Simulation summary

With HSE, we obtain for N substituting for O near the a-HfO₂/a-InGaZn₄O₇ interface (layer: amorphous InGaZn₄O₇, distance from interface 2: 0.8 Å, bonded atoms: 1 Hf + 1 In + 2 Zn) (remark: one site in one model; a metastable level; the glass itself may hold the carrier; includes a wider rearrangement of the stack; not converged with the cell's size; this method missed its lab check) a (+3/+2) charge transition level above the a-InGaZn₄O₇ VBM of 2.08 eV, a conduction band minimum of amorphous InGaZn₄O₇ minus the (+3/+2) charge transition level of 0.39 eV, a (+3/+2) charge transition level above the a-HfO₂ VBM of 2.10 eV, a conduction band minimum of amorphous HfO₂ minus the (+3/+2) charge transition level of 3.45 eV, a (+2/+1) charge transition level above the a-InGaZn₄O₇ VBM of 2.33 eV and a conduction band minimum of amorphous InGaZn₄O₇ minus the (+2/+1) charge transition level of 0.14 eV.